First-principles data

Q: What does PBEsol give for Ba3ZrSn2O9 in Cmmm?
A: The electron effective mass m* is 0.29 m₀.